rev-vdW-DF2 gives Ru(CO)4 adsorbed on the CH3-precovered Al-terminated RuAl(100) surface (5.6 CH3/nm²) (cell cross-section 1.07 nm^2) (remark: this method missed its lab check on clean surfaces; the layer rearranges into a higher form than its reference, and a lower one may exist) a ΔE_ads (negative for stable adsorption) of -1.77 eV.
rev-vdW-DF2//r2SCAN+rVV10 predicts that dicobalt hexacarbonyl tert-butylacetylene adsorbed on Si0.5Ge0.5(100)-(2×1), with one Cl on each dimer atom (molecularly adsorbed at 0.41 per nm²) (remark: not checked against measurements; one random arrangement of the alloy) has a binding energy to the surface (negative if bound) of -0.54 eV.